Calculated properties

Calculations on CuPd7 (Fm-3m, no. 225) with PET-OMat-S (machine-learned potential) yield a shear modulus (Hill average) of 38.59 GPa, a Young's modulus (Hill average) of 106.6 GPa, an elastic constant C11 of 174.1 GPa, an elastic constant C12 of 137.4 GPa, an elastic constant C44 of 63.21 GPa and a Poisson's ratio (Hill average) of 0.381.

With SevenNet-0+D3(BJ) (machine-learned potential), we obtain for CaLaO6TaZn (Cm, no. 8) a shear modulus (Hill average) of 49.62 GPa, a Young's modulus (Hill average) of 133.4 GPa, a Poisson's ratio (Hill average) of 0.345, a longitudinal speed of sound in a polycrystal of 5.507 km/s, a transverse speed of sound in a polycrystal of 2.682 km/s and an elastic Debye temperature of 386.0 K.

Calculations on NbNi2Ta3 (Amm2, no. 38) with MACE-MPA-0 (machine-learned potential) yield a shear modulus (Hill average) of 32.17 GPa, a Young's modulus (Hill average) of 91.13 GPa, a highest zone-centre vibration of the computed cell of 143.5 cm⁻¹, a Poisson's ratio (Hill average) of 0.416, a longitudinal speed of sound in a polycrystal of 4.109 km/s and a transverse speed of sound in a polycrystal of 1.555 km/s.

With PBEsol, we obtain for CsF6GeLi (P312, no. 149) a shear modulus (Hill average) of 12.00 GPa, a Young's modulus (Hill average) of 31.27 GPa, an elastic constant C11 of 43.01 GPa, an elastic constant C12 of 18.06 GPa and an elastic constant C13 of 16.51 GPa.

Calculations on BeCuAgGeTe4 (I-4) with MACE-MPA-0 (machine-learned potential) yield a shear modulus (Hill average) of 15.82 GPa, a Young's modulus (Hill average) of 42.38 GPa, an elastic constant C11 of 56.36 GPa, an elastic constant C12 of 36.66 GPa, an elastic constant C13 of 36.88 GPa and an elastic constant C33 of 63.26 GPa.

Calculations on AlMo3Nb3Ni (Pmm2, no. 25) with PET-OMat-S (machine-learned potential) yield a shear modulus (Hill average) of 75.51 GPa, a Young's modulus (Hill average) of 199.5 GPa, a Poisson's ratio (Hill average) of 0.321, a longitudinal speed of sound in a polycrystal of 5.824 km/s, a transverse speed of sound in a polycrystal of 2.990 km/s and an elastic Debye temperature of 395.4 K.

Calculations on V2H (divanadium hydride) (C222, no. 21) with PET-OMAD-S (machine-learned potential) yield a shear modulus (Hill average) of 63.72 GPa, a Young's modulus (Hill average) of 171.4 GPa, a Poisson's ratio (Hill average) of 0.345, a longitudinal speed of sound in a polycrystal of 6.696 km/s, a transverse speed of sound in a polycrystal of 3.256 km/s and an elastic Debye temperature of 514.7 K.

Calculations on CaTa2O6 (calcium metatantalate) (C2/m, no. 12) with PBEsol yield a shear modulus (Hill average) of 53.81 GPa, a Young's modulus (Hill average) of 137.7 GPa, a Poisson's ratio (Hill average) of 0.280, a longitudinal speed of sound in a polycrystal of 5.113 km/s and a transverse speed of sound in a polycrystal of 2.829 km/s.

Calculations on TaPd2 (I4/mmm) with MACE-MPA-0 (machine-learned potential) yield a shear modulus (Hill average) of 69.42 GPa, a Young's modulus (Hill average) of 188.2 GPa, an elastic constant C11 of 265.9 GPa, an elastic constant C12 of 240.1 GPa, an elastic constant C13 of 141.0 GPa and an elastic constant C33 of 372.2 GPa.

Calculations on Al2GaN4Sc (Cmmm, no. 65) with PET-OMat-S (machine-learned potential) yield a shear modulus (Hill average) of 138.1 GPa, a Young's modulus (Hill average) of 344.8 GPa, a Poisson's ratio (Hill average) of 0.248, a longitudinal speed of sound in a polycrystal of 9.225 km/s, a transverse speed of sound in a polycrystal of 5.339 km/s and an elastic Debye temperature of 829.5 K.

With PBEsol, we obtain for AlAsIn4Sb4 (Imm2, no. 44) a shear modulus (Hill average) of 22.57 GPa, a Young's modulus (Hill average) of 58.32 GPa, a Poisson's ratio (Hill average) of 0.292, a Vickers hardness (empirical estimate) of 3.408 GPa, a longitudinal speed of sound in a polycrystal of 3.761 km/s and a transverse speed of sound in a polycrystal of 2.038 km/s.

Calculations on Br6RbSnY (P312, no. 149) with MACE-MPA-0 (machine-learned potential) yield a shear modulus (Hill average) of 4.63 GPa, a Young's modulus (Hill average) of 12.11 GPa, an elastic constant C11 of 20.58 GPa, an elastic constant C12 of 10.70 GPa, an elastic constant C13 of 7.66 GPa and an elastic constant C33 of 10.09 GPa.

Calculations on Cd2Hg2S5Zn (Imm2, no. 44) with Stillinger-Weber (force field) yield a shear modulus (Hill average) of 29.00 GPa, a Young's modulus (Hill average) of 76.27 GPa, a Poisson's ratio (Hill average) of 0.315, a longitudinal speed of sound in a polycrystal of 4.255 km/s, a transverse speed of sound in a polycrystal of 2.211 km/s and an elastic Debye temperature of 255.9 K.

With rVV10, we obtain for Br2F2Pt (Cmmm, no. 65) a shear modulus (Hill average) of 17.26 GPa, a Young's modulus (Hill average) of 44.22 GPa and a Poisson's ratio (Hill average) of 0.281.

Calculations on CsScO2 (P4/nmm) with PET-OMAD-S (machine-learned potential) yield a shear modulus (Hill average) of 22.74 GPa, a Young's modulus (Hill average) of 56.86 GPa, an elastic constant C11 of 92.87 GPa, an elastic constant C12 of 54.16 GPa, an elastic constant C13 of 30.15 GPa and an elastic constant C33 of 27.06 GPa.

Calculations on GeHfPt (P-62m, no. 189) with PET-MAD-S 1.6 (machine-learned potential) (remark: doubtful: the cell is unstable against strain in DFT) yield a shear modulus (Hill average) of 53.16 GPa, a Young's modulus (Hill average) of 144.0 GPa, a Poisson's ratio (Hill average) of 0.354, a longitudinal speed of sound in a polycrystal of 4.020 km/s, a transverse speed of sound in a polycrystal of 1.911 km/s and an elastic Debye temperature of 249.1 K.